Calculated properties

[HSE06 hybrid DFT] β-Si3N4, carbon in an interstitial position, charge-state-specific ground-state geometry (remark: the supercell may bias an open shell's anisotropy; not checked against measurements): minimum eigenvalue of the elastic dipole tensor P(q = -1), electron chemical potential at the VBM (positive for a defect that expands the host) = 1.4 eV, intermediate principal double-force moment of the defect (elastic dipole, positive = expansive), charge -1, Fermi level at the top of the valence band = 7.6 eV, largest elastic dipole eigenvalue at charge -1, Fermi energy at the valence-band maximum (positive if the lattice expands) = 14.2 eV
[DD-r2SCAN] wurtzite AlN, complex formed by a silicon-for-aluminum substitution and a nitrogen vacancy defect, charge-state-specific ground-state geometry (remark: not checked against measurements): minimum eigenvalue of the elastic dipole tensor P(q = -1), electron chemical potential at the VBM (positive for a defect that expands the host) = -7.7 eV, intermediate principal double-force moment of the defect (elastic dipole, positive = expansive), charge -1, Fermi level at the top of the valence band = 0.4 eV, largest elastic dipole eigenvalue at charge -1, Fermi energy at the valence-band maximum (positive if the lattice expands) = 3.1 eV
[DD-r2SCAN] m-HfO2, bromine-for-oxygen substitution, charge-state-specific ground-state geometry (remark: the supercell may bias an open shell's anisotropy; not checked against measurements): minimum principal component of the elastic dipole tensor for q = 0 (positive = expansive) = 5.1 eV, intermediate principal elastic dipole component, charge 0 (sign convention: positive = expansive) = 11.2 eV, largest eigenvalue of the defect force-dipole tensor at charge 0 (positive when the defect expands the lattice) = 27.2 eV
[HSE06 hybrid DFT] wurtzite GaN, complex formed by a germanium-for-gallium substitution and a gallium vacancy defect, charge-state-specific ground-state geometry (remark: not checked against measurements): minimum eigenvalue of the elastic dipole tensor P(q = -2), electron chemical potential at the VBM (positive for a defect that expands the host) = 1.3 eV, intermediate principal double-force moment of the defect (elastic dipole, positive = expansive), charge -2, Fermi level at the top of the valence band = 1.8 eV, largest elastic dipole eigenvalue at charge -2, Fermi energy at the valence-band maximum (positive if the lattice expands) = 4.9 eV
[DFT (PBEsol)] 3C-SiC, complex formed by a germanium-for-silicon substitution and a silicon vacancy defect, in the lowest-energy configuration along its migration path (remark: not checked against measurements): minimum principal component of the elastic dipole tensor for q = 0 (positive = expansive) = -22.6 eV, intermediate principal elastic dipole component, charge 0 (sign convention: positive = expansive) = -13.0 eV, largest eigenvalue of the defect force-dipole tensor at charge 0 (positive when the defect expands the lattice) = 6.7 eV
[DD-r2SCAN] monoclinic Ga2O3, gallium–oxygen divacancy, charge-state-specific ground-state geometry (remark: not checked against measurements): minimum eigenvalue of the elastic dipole tensor P(q = -1), electron chemical potential at the VBM (positive for a defect that expands the host) = -13.0 eV, intermediate principal double-force moment of the defect (elastic dipole, positive = expansive), charge -1, Fermi level at the top of the valence band = 1.2 eV, largest elastic dipole eigenvalue at charge -1, Fermi energy at the valence-band maximum (positive if the lattice expands) = 5.3 eV
[HSE06 hybrid DFT] InGaZnO4 [P2/m], Si on Ga's site next to a vacancy of In, with its cations ordered, in its lowest form at each charge (remark: the supercell may bias an open shell's anisotropy; not checked against measurements): minimum eigenvalue of the elastic dipole tensor P(q = -1), electron chemical potential at the VBM (positive for a defect that expands the host) = -5.7 eV, intermediate principal double-force moment of the defect (elastic dipole, positive = expansive), charge -1, Fermi level at the top of the valence band = -5.4 eV, largest elastic dipole eigenvalue at charge -1, Fermi energy at the valence-band maximum (positive if the lattice expands) = 2.0 eV
[HSE06 hybrid DFT] monoclinic ZrO2, aluminum-for-zirconium substitution, charge-state-specific ground-state geometry (remark: not checked against measurements): minimum eigenvalue of the elastic dipole tensor P(q = -1), electron chemical potential at the VBM (positive for a defect that expands the host) = -14.4 eV, intermediate principal double-force moment of the defect (elastic dipole, positive = expansive), charge -1, Fermi level at the top of the valence band = -6.3 eV, largest elastic dipole eigenvalue at charge -1, Fermi energy at the valence-band maximum (positive if the lattice expands) = -1.9 eV
[DFT (PBEsol)] diamond (C), aluminum in an interstitial position, in the lowest-energy configuration along its migration path (remark: the same calculation in r2SCAN missed its lab check): minimum eigenvalue of the elastic dipole tensor P(q = +1), electron chemical potential at the VBM (positive for a defect that expands the host) = 22.0 eV, intermediate principal double-force moment of the defect (elastic dipole, positive = expansive), charge +1, Fermi level at the top of the valence band = 27.7 eV, largest elastic dipole eigenvalue at charge +1, Fermi energy at the valence-band maximum (positive if the lattice expands) = 78.9 eV
[HSE06 hybrid DFT] HfZrO4 [Pc], titanium in an interstitial position, ordered alloy, lowest-energy configuration along the migration path (remark: depends on the cell's size; a rival form or path lies close; the supercell may bias an open shell's anisotropy; not checked against measurements): minimum eigenvalue of the elastic dipole tensor P(q = +2), electron chemical potential at the VBM (positive for a defect that expands the host) = 18.8 eV, intermediate principal double-force moment of the defect (elastic dipole, positive = expansive), charge +2, Fermi level at the top of the valence band = 20.0 eV, largest elastic dipole eigenvalue at charge +2, Fermi energy at the valence-band maximum (positive if the lattice expands) = 32.2 eV
[DD-r2SCAN] Si-I, complex formed by substitutional aluminum and substitutional gallium, charge-state-specific ground-state geometry: minimum principal component of the elastic dipole tensor for q = 0 (positive = expansive) = -2.3 eV, intermediate principal elastic dipole component, charge 0 (sign convention: positive = expansive) = 10.3 eV, largest eigenvalue of the defect force-dipole tensor at charge 0 (positive when the defect expands the lattice) = 10.3 eV
[HSE06 hybrid DFT] c-In2O3, chlorine in an interstitial position, in the lowest-energy configuration along its migration path (remark: a rival form or path lies close; not checked against measurements): minimum eigenvalue of the elastic dipole tensor P(q = +1), electron chemical potential at the VBM (positive for a defect that expands the host) = 15.4 eV, intermediate principal double-force moment of the defect (elastic dipole, positive = expansive), charge +1, Fermi level at the top of the valence band = 21.3 eV, largest elastic dipole eigenvalue at charge +1, Fermi energy at the valence-band maximum (positive if the lattice expands) = 29.4 eV
[r2SCAN meta-GGA] zinc-blende GaAs [F-43m], interstitial W, in its lowest form at each charge: minimum eigenvalue of the elastic dipole tensor P(q = +2), electron chemical potential at the VBM (positive for a defect that expands the host) = 5.1 eV, intermediate principal double-force moment of the defect (elastic dipole, positive = expansive), charge +2, Fermi level at the top of the valence band = 6.6 eV, largest elastic dipole eigenvalue at charge +2, Fermi energy at the valence-band maximum (positive if the lattice expands) = 6.6 eV
[DD-r2SCAN] low quartz (SiO2), complex formed by a carbon-for-oxygen substitution and hydrogen in an interstitial position, charge-state-specific ground-state geometry (remark: not checked against measurements): minimum eigenvalue of the elastic dipole tensor P(q = +1), electron chemical potential at the VBM (positive for a defect that expands the host) = -1.5 eV, intermediate principal double-force moment of the defect (elastic dipole, positive = expansive), charge +1, Fermi level at the top of the valence band = 0.5 eV, largest elastic dipole eigenvalue at charge +1, Fermi energy at the valence-band maximum (positive if the lattice expands) = 3.6 eV